Simulation summary

| crystal | space group | functional | D(E) averaged from about 0.2 eV below to about 0.2 eV above E$_{F}$ [states/eV per atom] |
|---|---|---|---|
| Y$_{3}$Pd$_{2}$In$_{3}$ | P$\bar{6}$2m | r²SCAN | 0.540 |